DFT results

Zr₂NaN₃ (Immm, orthorhombic) was studied in hybrid DFT (HSE06), where its theoretical energy gap equals 1.80 eV.
Hg₃Ta₂SO₄F₁₀ (Fdd2, orthorhombic) was studied in r²SCAN+rVV10, where its net spin moment equals 0.00 μB per atom.
Within r²SCAN+rVV10, Ca2Pd2Cd (Immm) is found to have a V/N of 22.3 Å3/atom.
Within r²SCAN+rVV10, Sn₃BaSb₂ (P-3m1, trigonal) is found to have a net spin moment of 0.00 μB per atom.
Within DFT (PBE), Sr3Al2Si4 (P-3m1) is found to have a theoretical energy gap of 0.00 eV.
Pt₂SrSi₂ (P4/nmm, tetragonal) was studied in DFT (r2SCAN), where its theoretical energy gap equals 0.00 eV.
Within hybrid DFT (HSE06), BAsO₃ (Cc, monoclinic) is found to have a theoretical energy gap of 5.88 eV.
Within DFT (r2SCAN), Os₂TcZr₃ (Cmcm, orthorhombic) (remark: the magnetic order is undecided) is found to have a net spin moment of 0.05 μB per atom.
Zr₂AlSiTe₂ (P-4m2, tetragonal) was studied in DFT (r2SCAN), where its 300 K resistivity of 8-nm-wide square nanowires calculated with the r²SCAN functional equals 50.4 μΩ-cm.
Within DFT (r2SCAN), LaNi2Sn2 (P4/nmm) is found to have a V/N of 20.3 Å3/atom.
Within r²SCAN+rVV10, from the optical spectrum, GaNiNa₃Si (P-3m1, trigonal) is found to have a free-carrier plasma energy of 4.47 eV.
AcSbO (P4/nmm, tetragonal) was studied in r²SCAN+rVV10, where its net spin moment equals 0.00 μB per atom.
CuCaSi (P6₃/mmc, hexagonal) was studied in r²SCAN+rVV10, where its minimum plasma frequency over polarization directions equals 2.34 eV, its flat-surface solar absorptance equals 39 %, its −ε′/ε″ (633 nm) equals 0.70 and its reflectance at 633 nm equals 61 %.
Within DFT (PBEsol), CrB-type YGe is found to have a resistivity of a square wire of width 8 nm at room temperature of 18.5 μΩ-cm.
BiBaS₂I (P2₁2₁2₁, orthorhombic) was studied in DFT (r2SCAN), where its formation energy per atom equals -1.31 eV per atom.
Within hybrid DFT (HSE06), Ti₂Li₁₀Si₃O₁₅ (Cmc2₁, orthorhombic) is found to have a theoretical E_g^dir of 5.66 eV.